Simulation summary

We ran RPBE//rev-vdW-DF2 on the reaction Sc(Me-amd)3* + H* → Sc(Me-amd)2* + HMe-amd* on Al/Sc-terminated Al3Sc(111) precovered with 6.9 H per nm² (2.03 nm² cell, HMe-amd: N,N'-dimethylacetamidine, Me-amd: N,N'-dimethylacetamidinate) (remark: the search may have missed a lower arrangement of the layer; the barrier may be too low, as DFT didn't follow the whole path; a lower path may have been missed; only an estimate, as no saddle converged) and found that its activation barrier with respect to the separately adsorbed reactants is 0.99 eV.
When the reaction NiCp(NO)(g) + 2 SiH3CH3(g) → NiSi2(s) + 3/4 CpH(g) + 5/8 C2H2(g) + HCN(g) + CO(g) + 41/8 H2(g) is calculated with ωB97M(2) with measured sublimation enthalpies and rev-vdW-DF2's formation energy of the solid (remark: the same calculation in ωB97M-V missed its lab check), the heat of reaction at 298 K (ΔH) is 1.58 eV.
When Fe migration by the vacancy mechanism in MoSi2 [I4/mmm] (on Mo's site, paired with a vacancy of Mo) is calculated with DFT (r2SCAN) (remark: not checked against measurements; an upper bound; activation energies built on it missed their lab check), the migration energy in the (001) plane is 6.34 eV, the E_m (3D), upper bound is 7.36 eV and the maximum saddle-point energy of the dopant-moving jumps, with the lowest dopant–vacancy pair as zero is 4.20 eV.
We ran rev-vdW-DF2 on the band of the rock of CH3 bonded to N (the 3rd highest in wavenumber of 3 such; one mode per cell) at the reacting site before the step SiMe3* → SiMe2* + Me* (earlier: SiMe3(NMe2) dissociates at its bond to NMe2) on bare (111)-oriented Al (cell area 1.1 nm²) (remark: such values missed their lab check in r2SCAN+rVV10) and found that its ω_harm is 1064 1/cm.